Al2Cu3Pd4 (P-3m1, No. 164) by r2SCAN meta-GGA => enthalpy of formation -0.54 eV/atom
Rb2MgHf2O6 (R-3) by r2SCAN meta-GGA => enthalpy of formation -3.02 eV/atom